Q: What does r²SCAN give for Cs₃SbF₆ (R3, no. 146)?
A: The theoretical bandgap is 5.04 eV.

Q: What does r²SCAN give for HfMnIn5 (P4/mmm)?
A: The Hf 5d PDOS at E_F (states/eV/Hf atom) is 0.66, the Mn 3d PDOS at E_F (states/eV/Mn atom) is 0.58, the In 5s PDOS at E_F (states/eV/In atom) is 0.052 and the In 5p PDOS at E_F (states/eV/In atom) is 0.17.